DFT results

compound; symmetry; case; method; transverse strain ε⊥ orthogonal to [1-10] and the load under an applied tensile strain of 15% [%]; transverse strain ε⊥ orthogonal to [1-10] and the load under an applied tensile strain of 17.5% [%]; transverse strain ε⊥ orthogonal to [1-10] and the load under an applied tensile strain of 20% [%]; transverse strain ε⊥ orthogonal to [1-10] and the load under an applied tensile strain of 22.5% [%]; transverse strain ε⊥ orthogonal to [1-10] and the load under an applied tensile strain of 25% [%]; transverse strain ε⊥ orthogonal to [1-10] and the load under an applied tensile strain of 27.5% [%]
W; Im-3m; under a constant hydrostatic pressure of 8 GPa, in tension along [111], other stresses relaxed, stress and strain counted from the hydrostatic state; r²SCAN; -4.0; -4.5; -5.0; -5.5; -6.0; -6.6